Computed values

compound; space group; theory; rate of change of the band gap with pressure [meV/GPa]; calculated volumetric deformation potential of the energy gap [eV]; calculated change in the smallest direct energy gap per unit volumetric strain [eV]; modulus of hydrostatic compression [GPa]
scheelite-type AgTcO4; I41/a; r2SCAN; -94.3; 4.69; 3.88; 49.8